Formula	Space group	System	Theory	Result	experiment
monoclinic ordered Hf$_{0.5}$Ti$_{0.5}$O$_2$	C2/m, #12	-	GGA-PBEsol	lattice parameter a 10.78 angstrom; lattice parameter b 3.907 angstrom; lattice constant c 7.688 angstrom	-
cubic Al$_2$FeIr	Fm$\bar{3}$m, #225	Zn-on-Al substitution (Zn$_{Al}$), 12.5% Zn substitution	GGA-PBEsol	lattice parameter a 5.854 angstrom; avg. dopant–NN distance (8 neighbors) 2.539 angstrom; relative variation of the volume per atom 0.387 %	-
monoclinic GeMgTe$_3$	Pm, #6	-	GGA-PBEsol	lattice parameter a 9.855 angstrom; lattice parameter b 4.292 angstrom; lattice constant c 13.63 angstrom; theoretical density 5.529 g/cm^3; avg. NN distance r$_{NN}$ 2.809 angstrom; lattice angle β of the conventional cell 90.91 deg	-
tetragonal AlLiO$_2$	P4$_1$2$_1$2, #92	-	GGA-PBEsol	lattice parameter a 5.174 angstrom; lattice constant c 6.264 angstrom	a = 5.169, c = 6.268 Å (γ, tetragonal)
hexagonal AcN	P6$_3$mc, #186	O-on-N substitution (O$_{N}$), 1 of 24 replaced	r²SCAN	lattice parameter a 4.273 angstrom; lattice constant c 6.323 angstrom; avg. dopant–NN distance (4 neighbors) 2.555 angstrom; relative variation of the volume per atom 0.141 %	-
orthorhombic ordered In$_{0.5}$Ga$_{0.25}$Al$_{0.25}$As	Pmm2, #25	-	LDA	lattice parameter a 4.112 angstrom; lattice parameter b 8.223 angstrom; lattice constant c 5.831 angstrom	-
rhombohedral ordered Mg$_{0.25}$Cd$_{0.25}$Zn$_{0.5}$S	R3m, #160	Ga-on-Zn substitution (Ga$_{Zn}$) (site 2 of 2), 1 of 8 replaced	GGA-PBE	lattice parameter a 3.994 angstrom; lattice constant c 39.24 angstrom; avg. dopant–NN distance (4 neighbors) 2.485 angstrom; relative variation of the volume per atom 1.461 %	-
rhombohedral ordered Al$_{0.6}$Ga$_{0.4}$N	R$\bar{3}$m, #166	Mg-on-Ga substitution (Mg$_{Ga}$), 16.7% Mg substitution	GGA-PBE	lattice parameter a 2.935 angstrom; lattice constant c 36.14 angstrom; avg. dopant–NN distance (6 neighbors) 2.165 angstrom; relative variation of the volume per atom 0.382 %	-
MoReS2Te2	Cm	-	PBE+D3(BJ)	lattice parameter a 13.20 angstrom; lattice parameter b 3.262 angstrom; lattice constant c 5.608 angstrom; theoretical density 8.272 g/cm^3; avg. NN distance r$_{NN}$ 2.483 angstrom; lattice angle β of the conventional cell 90.15 deg	-
elpasolite F$_6$FeKRb$_2$	-	-	GGA-PBEsol	lattice parameter a 8.853 angstrom	a = 8.869 Å (elpasolite)
tetragonal MgRuSn$_4$	I4/mcm, #140	Pt-on-Ru substitution (Pt$_{Ru}$), 1 of 4 replaced	GGA-PBEsol	lattice parameter a 6.761 angstrom; lattice constant c 11.38 angstrom; avg. dopant–NN distance (10 neighbors) 2.884 angstrom; relative variation of the volume per atom 2.000 %	-
trigonal InN$_3$ScY	P3m1, #156	Sn-on-Sc substitution (Sn$_{Sc}$), 1 of 4 replaced	GGA-PBEsol	lattice parameter a 3.332 angstrom; lattice constant c 7.987 angstrom; avg. dopant–NN distance (6 neighbors) 2.302 angstrom; relative variation of the volume per atom 1.096 %	-